Task: estimate the LDA result for a 2D slab of Cr$_{2}$I$_{2}$ClBr$_{3}$.
Answer: net spin moment 0.8 μ_B/atom

Q: What does PBE give for a neutral zirconium vacancy ($\mathrm{V_{Zr}}$) (next to 4 C and 2 N) in Zr$_{4}$C$_{3}$N in Pm$\bar{3}$m, no. 221 (supercell size: 32 atoms)?
A: The electronic DOS in a window of about ±0.4 eV centered on the Fermi energy is 0.199 states/eV per atom.